Simulation summary

| Crystal | Symmetry | Theory | Remark | Magnetization M [μB/atom] | measured |
|---|---|---|---|---|---|
| K1 O4 Pb1 V1 | #164 | r2SCAN meta-GGA | - | 0.0 | - |
| Ni2 Rh1 | #71 | DFT (PBE) | - | 0.8 | - |
| Be1 Ga2 Mn4 Ti1 | #166 | r2SCAN meta-GGA | the magnetic order is undecided | 1.4 | - |
| Li8Al | I4/mmm | DFT (PBE) | - | 0.0 | - |
| As1 Pd2 | #194 | r2SCAN meta-GGA | - | 0.0 | - |
| Mn1 Ni1 S2 | #122 | r2SCAN meta-GGA | - | 0.8 | - |
| Ni3 Pt1 | #194 | r2SCAN meta-GGA | - | 0.7 | Ni0.75Pt0.25 (alloy): saturation moment per atom 0.44 μB |
| Ag1 Mg1 Y1 | #189 | DFT (PBE) | - | 0.0 | - |
| LiCaYF6 | P-3 | r2SCAN meta-GGA | - | 0.0 | - |
| Ba2 O4 Si1 | #164 | r2SCAN meta-GGA | - | 0.0 | - |
| O8 Te3 | #5 | r2SCAN meta-GGA | - | 0.0 | - |
| Al1 I1 O1 | #29 | r²SCAN+rVV10 | - | 0.0 | - |
| NaLiMn2O6 | C2/c | r²SCAN+U | the magnetic order is undecided | 0.4 | - |
| KNa5O3 | P3m1 | DFT (PBE) | - | 0.0 | - |
| Ba1 Mo6 S6 Se2 | #148 | DFT (PBE) | - | 0.0 | - |
| Ca1 Co2 Mn1 O6 | #176 | r2SCAN meta-GGA | - | 0.3 | - |
| CuF2 | Pmmn | r²SCAN+rVV10 | the magnetic order is undecided | 0.3 | - |
| Ga1 Tc1 Ti2 | #225 | r2SCAN meta-GGA | - | 0.0 | - |
| F3 Fe1 Fr1 | #15 | HSE06 hybrid DFT | - | 0.8 | - |
| B1 Os2 Ta1 | #63 | r2SCAN meta-GGA | - | 0.0 | - |
| Nd3Fe4O12 | Pm | r²SCAN+U | 4f moments left out | 0.0 | - |
| Cl3 Cr1 Cs1 | #152 | r²SCAN+U | - | 0.8 | - |
| Gd8O5N4H2 | R-3m | r2SCAN meta-GGA | - | 0.0 | - |
| Ba1 Co1 O2 | #152 | DFT (PBE) | - | 0.0 | - |